Simulation summary

With r²SCAN+SOC, we obtain for the (010) surface of LaN2 (C2/c) (4.1 Å film) a work function of 2.24 eV.
Calculations on Sc3Ru2Au (P4/mmm) with HSE06 yield a computed band gap of 0.00 eV.
With PBEsol, we obtain for Ge-site Zn (Zn_Ge) in tetragonal AgBaGe2Mg (I-4m2, #119) (substitution level 1/18) a N(E) within ~0.4 eV of EF of 0.289 states/eV per atom.
With WC, we obtain for neutral interstitial N (N_i) in trigonal CN3Nb4Ta4 (P3m1, #156) (48-atom host supercell, chemical potentials taken from the elemental phases) (remark: doubtful: it includes the strain energy of another functional's geometry) a formation energy of -2.09 eV.
Calculations on tetragonal AlRh2Ti (I4/mmm, #139) with HSE06 yield a N(E) within ~0.4 eV of EF of 0.241 states/eV per atom.
With SOGGA, we obtain for a neutral As-on-In antisite (next to 1 As and 3 P) in In2GaP2As (Cm) (36-atom cell, from the pure elements) (remark: doubtful: it includes the strain energy of another functional's geometry) a formation energy of 1.82 eV.
With r2SCAN, we obtain for Ge-site Re (Re_Ge) in CuAl2-type FeGe2 (substitution level 1/16) a ΔE_sub of 1.24 eV.
With vdW-DF3-opt2, we obtain for rhombohedral AgRu2Y4 (R-3m, #166) a computed band gap of 0.00 eV.
With r2SCAN, we obtain for In substituting for Ga (site 3 of 4) in Ga4Al3P2As5 (R3m) (1 in 12) a computed widest gap in the density of states around EF of 1.210 eV and a computed energy separation between the highest filled and lowest empty states of 1.210 eV.
With r2SCAN, we obtain for F-site O (O_F) (site 1 of 3) in triclinic CuF6Si (P-1, #2) (O doping level: 4.17%) (remark: doubtful: the cell isn't fully relaxed) a computed widest gap in the density of states around EF of 4.234 eV and a computed energy separation between the highest filled and lowest empty states of 1.052 eV.
Calculations on Hf-site Ta (Ta_Hf) (next to 9 Hf, 1 Mo and 4 Pd) in tetragonal Hf4MoPd (P4/mmm, #123) (substitution level 1/16) with r2SCAN yield a unit cell dimension a of 3.334 Å, a length of lattice vector c of 10.30 Å, an average distance from the dopant site to its 14 nearest neighbors of 3.107 Å and a per-atom volume change ΔV/V0 of -0.914 %.
Calculations on tetragonal H2Ra2Te (I4/mmm, #139) with HSE06 yield a computed Eg (direct) of 2.566 eV.